hafnium oxide [Pca2_1, no. 29], Sc substituting for Hf adjacent to Ta substituting for Hf (ScHf–TaHf), charge +1, spin 1/2, about C1 symmetry, nucleus: O with 3 Hf at 2.04 to 2.15 Å, 2.75 Å from the atom with the most spin by r2SCAN on HSE06 geometries (remark: the electron may be partly the host's own; in a test radical the isotropic part was over 25% off the all-electron value) → ¹⁷O isotropic hyperfine coupling constant -5.71 MHz, A_dip(¹⁷O) (A∥ = A_iso + 2A_dip) -5.05 MHz
zinc-blende GaAs [F-43m], N on As's site next to O on As's site, charge +1, Cs symmetry, local vibrational mode: the 5th highest of 6 by r2SCAN → fraction of the mode's kinetic energy localized on the defect's O atom 0.90, higher of the kinetic energy distribution (KED) fractions for the 2 gallium atoms 2.02 Å from the defect's oxygen 0.03, kinetic energy fraction of the mode localized on the smaller contributor of the 2 Ga neighbors at 2.02 Å from the defect O 0.02, angle between ⟨110⟩ and the displacement of the defect O atom 8 degrees
Q³ α-cristobalite SiO2(101) surface (4.9 SiOH nm⁻²), band of the bend of OH bonded to Si (mixed with the motion of the slab's own bonds; the lower in wavenumber of 2 such; 2 modes per cell) at the reacting site after the step O-SiMe3* + ZrCl4 → O-ZrCl3* + SiMe3Cl (earlier: SiMe3(NMe2) binds at O-H and loses NMe2 as HNMe2), 1.6 nm² per periodic cell by r2SCAN+rVV10 (remark: such values missed their lab check in r2SCAN+rVV10; the product may have lower forms; less sure, as it couples to atoms that were held) → lowest harmonic frequency in the band 858 cm^-1, ν̃_harm of the band's highest-wavenumber component 873 cm^-1, harmonic wavenumber for polarization perpendicular to the surface 873 cm^-1, harmonic IR band position for light polarized parallel to the surface 861 cm^-1
the reaction Ti(N(CH3)2)2Cl2* → Ti(N(CH3)2)Cl2* + N(CH3)2* on Si-terminated C54-TiSi2(111) precovered with 3.7 N(CH3)2 per nm², 1.36 nm² cell by r2SCAN+rVV10//rev-vdW-DF2 (remark: the same calculation in rev-vdW-DF2 missed its lab check on clean surfaces' barriers; the barrier may be too high, as the path starts above the reactants' lowest state; the layer rearranges into a higher form than its reference, and a lower one may exist; it binds differently on the clean surface) → transition-state destabilisation relative to the clean surface, both energies referenced to the gas (positive = less stable) 3.38 eV
silicon (amorphous, hydrogenated, 10 at.% H, cell formula H12Si108), reaction Si-H + H2S → Si-SH + H2 of one molecule with one Si-H bond, representative site, Si–H bond 1.5 Å, attacked Si bound to 1 H and 3 Si, leaving H bound to 1 Si by rev-vdW-DF2 on r2SCAN+rVV10 geometries (remark: barely checked against measurements; a learned potential made the glass; some cells of the glass have a lower form; probably about 0.2 eV too low, to judge by coupled cluster on molecules) → TS energy (relative to the isolated molecule and bare glass) 1.71 eV
molybdenum monocarbide [P-6m2, no. 187], Ta impurity, rich limits from the elemental reference phases or the onset of spontaneous vacancy formation, neglecting secondary compound phases by optB86b-vdW on r2SCAN geometries (remark: the same calculation in r2SCAN missed its lab check) → equilibrium activation energy for diffusion by the Mo vacancy mechanism, relative to its most stable site (Mo-rich limit) 8.99 eV, equilibrium activation energy for diffusion by the Mo vacancy mechanism, relative to its most stable site (C-rich limit) 8.54 eV
W(NtBu)2(NMe2)2 adsorbed on Ge(100)-(2×1), with one OH and one H on each dimer, and every OH on the same side of the row, 0.39 intact molecules per nm² by r2SCAN+rVV10 → surface deformation energy 0.15 eV, adsorbate deformation energy 0.08 eV, interaction energy between the distorted adsorbate and distorted surface -1.17 eV, dispersion component of the adsorption energy from the nonlocal correlation functional -0.64 eV
reactant complex of the gas-phase abstraction Co(acac)2 + OH → Co(CH3C(O)CHC(CH2)O)(acac) + H2O, quintet; acac: acetylacetonate by r2SCAN-D4//ωB97X-D3(BJ) (remark: not checked against measurements) → enthalpy relative to the separated reactants at 298 K -82.8 kJ mol⁻¹
interstitial oxygen near the interface between amorphous HfO2 and the underlying amorphous InGaZn4O7, in a-HfO2, 0.3 Å from interface 2, bonded to 1 O when q = +2 and to 1 Hf + 1 In + 1 Zn when q = -2 by HSE06 (remark: one site in one model; this method missed its lab check) → isotropic 17O hyperfine parameter at the most spin-polarized atom in charge state -1 -55.2 MHz
rutile TiO2 [P42/mnm], Os on Ti's site, charge +1, spin 3/2, about D2h symmetry, nucleus: Ti with 6 O at 1.93 to 2.00 Å, 3.59 Å from the atom with the most spin, mean of 4 alike by DD-PBE0 on HSE06 geometries → spin density integrated over the atom's Voronoi cell 0.016 electrons
amorphous GaF3, reaction Ga* + 3 F* + 2 C2H6(g) → Ga vacancy + GaF(C2H5)2(g) + 2 HF(g) at a top Ga atom (originally bonded to 5 F), 1.39 nm² cell by HSE06-D3(BJ)//r2SCAN+rVV10 (remark: r2SCAN+rVV10 missed its lab check on which materials etch; one site of one small amorphous model) → overall energy of reaction per atom etched 4.33 eV
PtF2* → PtF* + F* on Pt(111) by r2SCAN+rVV10//rev-vdW-DF2 (remark: the same calculation in rev-vdW-DF2 missed its lab check) → barrier height from the adsorbed reactant to the transition state 0.45 eV
amorphous In-Ga oxide (In:Ga = 3:1), In atom (with a share of the trapped electrons; neighbours O at 2.15, 2.24, 2.29 and 2.29 Å; nearest metal In at 2.88 Å; 2.81 Å from the defect) at interstitial H (charge -1; as a hydroxyl; nearest metals In at 2.5 Å, Ga at 2.7 Å, In at 2.8 Å, In at 2.8 Å and In at 3.1 Å) by HSE06 on r2SCAN geometries (remark: such values missed their lab check, which had only other elements; a learned potential made the glass; metals trap two of the electrons, and in HSE06 such forms are almost never as stable as charge +1) → ¹¹⁵In NQCC (C_Q) -365 MHz, asymmetry parameter of the nuclear quadrupole interaction 0.54
clean (111) surface of Cu2O, C atom (bonded to 2 H, O and C) of intact adsorbed EtOH, adsorbed at a surface density of 0.81 × 10¹⁴ per cm² by PBEsol ΔSCF on r2SCAN+rVV10 geometries (remark: not checked against measurements; another termination may be more stable; the surface is metastable, as it has a lower form; includes a rearrangement of the slab; less sure, as electrons probably drifted into a level that the hole pulls down) → C 1s core-electron binding-energy shift referenced to the C with 2 H, O and C neighbours in gas-phase EtOH -0.30 eV
amorphous indium gallium zinc oxide with an atomic ratio of In:Ga:Zn = 5:1:6, O atom (bonded to 1 In, 1 Ga and 2 Zn at 1.88 to 2.27 Å), quenched structure 6, no defects by HSE06 on r2SCAN geometries (remark: such values missed their lab check; a learned potential made the glass) → nuclear quadrupole coupling constant C_Q of ¹⁷O -2.71 MHz
amorphous indium gallium zinc oxide with an atomic ratio of In:Ga:Zn = 1:2:1, In atom (bonded to 6 O; 3.84 Å from the defect) at an O vacancy with one H 3.9 Å away (charge -1; as H on metal; the missing O was bonded to 1 In, 2 Ga and 1 Zn; the metals nearest to the vacant site are Ga at 1.8 Å, In at 2.0 Å, In at 2.2 Å, Zn at 2.5 Å and In at 3.2 Å) by HSE06 on r2SCAN geometries (remark: such values missed their lab check, which had only other elements; a learned potential made the glass; the structure isn't a minimum in HSE06; metals trap two of the electrons, and in HSE06 such forms are almost never as stable as charge +1) → ¹¹⁵In NQCC (C_Q) 134 MHz